Calculated properties

When electron carriers in zircon-type YAsO4 in I41/amd is calculated with r2SCAN + spin-orbit coupling, the maximum PF/τ at 300 K is 2.9 ×10¹⁰ W/(m K² s), the maximum PF/τ at 600 K is 7.8 ×10¹⁰ W/(m K² s) and the maximum PF/τ at 900 K is 16 ×10¹⁰ W/(m K² s).

When tetragonal Ta5Si3 is calculated with r2SCAN, the average frequency weighted by the Ta partial VDOS is 143 cm^-1 and the average frequency weighted by the Si partial VDOS is 377 cm^-1.

We ran r2SCAN+rVV10 on Na1 Nd1 Se2 in R-3m (at T = 300 K) and found that its intragranular κ_lat along the a axis (grain size 100 nm) is 3.6 W/m-K, its grain-interior phonon thermal conductivity parallel to b at 100 nm grain size is 3.6 W/m-K and its c-axis lattice thermal conductivity of a single 100 nm grain is 1.1 W/m-K.

When Ba3 O7 Sn2 in I4/mmm is calculated with r2SCAN, the shortest Sn–O bond length is 2.06 Å and the shortest Ba–O bond length is 2.65 Å.

When Ag1 Cd1 Cu1 Si1 Te4 in I-4 is calculated with r2SCAN+rVV10 (remark: without LO-TO splitting), the highest phonon wavenumber at q = 0 (without LO–TO splitting) is 350 cm^-1.

We ran HSE06 + spin-orbit coupling on Au1 Se3 Sr1 Y1 in P21/m and found that its intrinsic thermopower along the most conductive direction at 600 K is 76 μV K⁻¹, its intrinsic thermopower along the most conductive direction at 900 K is 53 μV K⁻¹, its S (undoped, second-best conducting axis, 600 K) is -707 μV K⁻¹, its S (undoped, second-best conducting axis, 900 K) is -541 μV K⁻¹, its intrinsic thermopower along the third most conductive direction at 600 K is -163 μV K⁻¹ and its intrinsic thermopower along the third most conductive direction at 900 K is -71 μV K⁻¹.

When As2 Fe1 In1 O8 in I-4m2 is calculated with r2SCAN+U, the c_v at 298 K is 0.491 J g⁻¹ K⁻¹.

We ran r2SCAN+rVV10 on Ag1 Ba1 S1 Te2 Y1 in Cmcm (at T = 600 K) and found that its frequency ω at which the normalized cumulative κ_L reaches 50% is 34 cm^-1 and its frequency ω at which the normalized cumulative κ_L reaches 90% is 94 cm^-1.

When Ga2 Se2 Te2 Zn1 in P1 is calculated with r2SCAN+rVV10, the calculated VBM–CBM gap is 1.68 eV.

When O1 S1 Zn2 in I-42d is calculated with r2SCAN, the enthalpy of formation is -1.24 eV per atom.

We ran r2SCAN + spin-orbit coupling on Ca1 Cu1 Sb1 in P63/mmc (remark: The undoped crystal's own electrons and holes change the coefficient by 10 μV/K or more up to 10¹⁹ per cm³ at 300 K, up to 10²⁰ at 600 K and up to 10²⁰ at 900 K, and the second set's often at heavier doping and lower temperature too. Those values, of which some even have their sign reversed, hang on the overlap, and on giving electrons and holes the same relaxation time. r2SCAN can close a real gap. HSE06 gives these bands a gap of 0.11 eV) and found that its ratio of electrical conductivity to relaxation time at 300 K without doping is 5.9 ×10¹⁸ per Ω m s, its ratio of electrical conductivity to relaxation time at 600 K without doping is 10 ×10¹⁸ per Ω m s and its ratio of electrical conductivity to relaxation time at 900 K without doping is 16 ×10¹⁸ per Ω m s.

We ran r2SCAN + spin-orbit coupling on electrons in ZnIn2SnO6 in R3 and found that its Seebeck coefficient (1e+18 cm⁻³ doping, 900 K) is -437 μV K⁻¹, its Seebeck coefficient (1e+19 cm⁻³ doping, 900 K) is -244 μV K⁻¹ and its Seebeck coefficient (1e+20 cm⁻³ doping, 900 K) is -90 μV K⁻¹.